Calculated properties

Q: What does r2SCAN give for a-InGaZnO (In:Ga:Zn = 2:3:1) with one O atom replaced by N (charge -1, as a nitride ion, with N bonded to Ga at 1.86 Å, In at 2.09 Å, Ga at 2.18 Å, In at 2.20 Å) (remark: a learned potential made the glass)?
A: The highest harmonic wavenumber of the defect's atoms, with the host held is 692 cm-1 and the Bader charge of that N is -1.54 e.

Q: What does RPBE//r2SCAN+rVV10 give for the removal of one surface atom as GeH(g) on Si0.5Ge0.5(100)-(2×1):H surface (one H on each dimer atom) with 13.1 O per nm² then adsorbed (simulation cell with a 1.23 nm² cross-section parallel to the surface) (remark: not checked against measurements; a rebuilt layer, which a real surface needn't reach; an upper bound; one random arrangement of the alloy)?
A: The removal energy (at the easiest site found, with any ligands taken from the surface) is 2.76 eV.

Q: What does transition-state theory on rev-vdW-DF2//r2SCAN+rVV10 give for the reaction O-H* + RuO4 → O-RuO3(OH)* on amorphous RuO2 film on Ru(0001) bearing 3.8 OH/nm² (model of the native oxide on Ru) (surface cell area 1.57 nm², p = 10 Pa) (remark: this method missed its lab check on sticking probabilities; a structure isn't fully relaxed; includes a rearrangement of the surface; its electronic state is in doubt; one patch of a glass that a learned potential made)?
A: The Arrhenius activation energy of the reaction from the adsorbed state (250 °C) is 0.58 eV, the log10 of the rate constant of the reaction from the adsorbed state in s⁻¹ (250 °C) is 7.5 and the log10 of the forward rate per site in s⁻¹, ignoring the reverse reaction (250 °C) is 4.3.

Task: estimate the r2SCAN on HSE06 geometries result for interstitial O in monoclinic ZrO2 (P21/c) (charge -1, spin 1/2, about C1 symmetry, nucleus: Zr with 8 O at 2.07 to 2.36 Å, 2.21 Å from the atom with the most spin) (remark: this charge is never the stable one; the isotropic part lacks core polarization; in a test radical the isotropic part was over 25% off the all-electron value).
Answer: axial ⁹¹Zr hyperfine coupling b (A∥ = a + 2b) 0.46 MHz

Task: estimate the r2SCAN with a full core hole result for an O atom (of a hydroxyl; neighbours In at 2.08 Å (which has 6 O), In at 2.20 Å (5 O); H at 0.971 Å; 0.97 Å from the defect) at interstitial H (charge +1; as a hydroxyl; nearest metals Ga at 2.4 Å, Zn at 2.5 Å, In at 2.5 Å, Zn at 2.7 Å and In at 2.7 Å) in non-crystalline In–Ga–Zn oxide with [In]:[Ga]:[Zn] = 4:2:3 (1 eV broadening, energies calibrated against the measured ZnO peak) (remark: not checked against measurements; a learned potential made the glass).
Answer: peak cross-section of the O K-edge absorption (1st of 2 peaks) 1.18 Mb and peak cross-section of the O K-edge absorption (2nd of 2 peaks) 0.94 Mb

Task: estimate the rev-vdW-DF2 result for CH2C(CH2)O* → CH2C(CH)O* + H* on Pt(111).
Answer: C-H distance in the transition state (breaking bond) 1.55 Å, magnitude of the transition state's imaginary frequency (rigid slab) 758 cm-1, net Bader charge on the adsorbate in the transition state -0.07 e and zero-point correction to the forward barrier -0.16 eV

Task: estimate the PBEsol result for the asymmetric 52.2° grain boundary (3 -4 0)/(2 -11 10) (Σ75) in CsCl-type RuAl (remark: not checked against measurements).
Answer: grain boundary energy 1.67 J/m²

Q: What does scalar-relativistic Hartree-Fock give for the silicon–manganese neutral-atom pair in isolation (lowest state identified, spin-unrestricted SCF) (remark: unlike r2SCAN's)?
A: The net number of unpaired spins (1.3 Å apart) is 5, the net number of unpaired spins (1.4 Å apart) is 5 and the net number of unpaired spins (1.5 Å apart) is 5.

Task: estimate the r2SCAN+rVV10 result for a Pca2_1 HfO2 (011) slab in vacuum (8 cation layers) (polar direction c, 37 Å² surface cell with 1 H⁺ attached to the negative face and 1 OH⁻ to the positive face) (remark: not checked against measurements).
Answer: mean bond length of O bound to 2 cations (at the polarization's positive face) 1.98 Å, mean Bader charge of O bound to 2 cations (at the polarization's positive face) -1.26 e, mean bond length of O bound to 3 cations (at the polarization's positive face) 2.09 Å, mean Bader charge of O bound to 3 cations (at the polarization's positive face) -1.29 e, mean bond length of OH bound to 1 cation (at the polarization's positive face) 1.93 Å and mean Bader charge of OH bound to 1 cation (at the polarization's positive face) -0.63 e

Q: What does PBEsol give for the antipolar Pbca phase of HfO2 with 6.25% of the cations replaced by Y, another 3.12% by Ti and 1.56% of the O atoms removed for charge compensation (cell and ions relaxed to zero stress, single Hf29Y2TiO63 SQS cell) (remark: not checked against measurements)?
A: The shortest edge of the pseudocubic cell is 5.018 Å, the middle edge of the pseudocubic cell is 5.050 Å and the longest edge of the pseudocubic cell is 5.226 Å.

Q: What does rev-vdW-DF2//r2SCAN+rVV10 give for the reaction NH3(g) + CH3* → NH2* + CH4(g) (exchange with a surface group; the molecule's H atom bonds to the surface group's C atom, and the rest of the molecule stays on the surface) at a surface Ga atom on (0001)-oriented GaN with +1.5% in-plane lattice strain and an otherwise H-covered surface (75% H coverage of the top-layer atoms, H bonded to a neighbouring Ga, lateral cell area 1.08 nm²) (remark: not checked against measurements)?
A: The adsorption energy before reaction (negative if bound) is -1.71 eV, the reaction energy (from the separated reactants to the separated products) is -0.63 eV, the reaction energy (from the separated reactants to the adsorbed products, before desorption) is -0.54 eV and the desorption energy of the gaseous product is -0.10 eV.

Q: What does ωB97M-V//ωB97X-D3(BJ) give for the gas-phase dissociation VCl3(SMe) → VCl3 + SMe (remark: not checked against measurements)?
A: The bond dissociation energy at 0 K is 2.01 eV.

Task: estimate the r2SCAN on HSE06 geometries result for the Si_{i} defect in 3C-carborundum (3C polytype, charge +1, spin 1/2, about Cs symmetry, nucleus: Si with 3 C at 1.75 to 1.95 Å and 4 Si at 2.14 to 2.48 Å, part of the defect and with the most spin) (remark: this charge is never the stable one; the state is in doubt).
Answer: net spin on the atom (in its Voronoi cell) 0.333 electrons

Task: estimate the HSE06 on r2SCAN+rVV10 geometries result for zincblende GaN with 25% Sc cation substitution (cell and ions relaxed to zero stress, single Ga36Sc12N48 SQS cell) (remark: not checked against measurements).
Answer: energy relative to the wurtzite phase 56.6 meV per formula unit

Task: estimate the HSE06 ΔSCF on r2SCAN+rVV10 geometries result for a surface O atom (bonded to Si, and to Hf of the adsorbate; 0.9 Å below the adsorbate-free surface's top heavy atom; one of 3 alike) beside reacted Hf(NEtMe)4 (split into C6H16HfN2 (on O and Si) and 2 × C3H8N (on Si)) on dried amorphous SiO2, with strained, exposed Si and 1.4 free OH per nm² (coverage 0.69 per nm²) (remark: its lab check passed, but had no case like this; one small patch, and a learned potential made the glass; the surface is metastable, as it has a lower form; other products may be lower).
Answer: core-level O 1s binding energy (from the vacuum level of the adsorbate-free surface, calibrated to one measured line) 536.29 eV and core-level O 1s binding-energy shift (relative to the substrate's own line) -1.87 eV

Q: What does r2SCAN+rVV10//rev-vdW-DF2 give for the elementary step CH3* → CH2* + H* on the N-terminated (10-11) surface of ε-phase TaN (remark: the same calculation in rev-vdW-DF2 missed its lab check)?
A: The activation barrier from the adsorbed reactant is 0.57 eV.